First-principles data

formula	space group	method	remark	result
Zr<sub>3</sub>N<sub>4</sub>	C2/m	optB86b-vdW	doubtful: it includes the strain energy of another functional's geometry	formation energy -1.76 eV/atom
Cd<sub>3</sub>Hg<sub>3</sub>S<sub>4</sub>Se<sub>2</sub>	P3m1	GGA-PBEsol	-	Voigt–Reuss–Hill shear modulus 15.43 GPa; E<sub>VRH</sub> 42.46 GPa; C<sub>11</sub> 78.37 GPa; C<sub>12</sub> 49.33 GPa; C<sub>13</sub> 42.14 GPa; C<sub>33</sub> 89.07 GPa